Simulation summary

According to r2SCAN meta-GGA, Sc4Ni2In5 in No. 10 has an interband ε2 (0.5 eV) of 79, an interband ε2 (0.75 eV) of 41, an interband ε2 (1 eV) of 31, an interband ε2 (1.25 eV) of 27, an interband ε2 (1.5 eV) of 23 and an interband ε2 (2 eV) of 16.